Simulation summary

rhombohedral LiSmSe2 in R-3m, rhombohedral
functional: r²SCAN+rVV10
E_f: -1.94 eV per atom

orthorhombic PbPtO2 in Imma, orthorhombic
functional: hybrid DFT (HSE06)
E_f: -0.78 eV per atom